Compound & Space group & Case & Method & Result \\
\hline
CrSe2 & - & two-dimensional crystal, uniaxial strain of +4% in the sheet plane, transverse to the shortest primitive vector & GGA-PBE & work function φ 5.59 eV \\
PbBrI & P3m1 & - & DFT-LDA & elastic stiffness constant C33 24.94 GPa; elastic stiffness constant C44 10.67 GPa \\
YLiOSe & P3m1 & - & PBE0@PBE & computed electronic band gap 3.29 eV \\
HfZr3C4 & P-43m & - & PBE0@PBE & computed electronic band gap 1.13 eV \\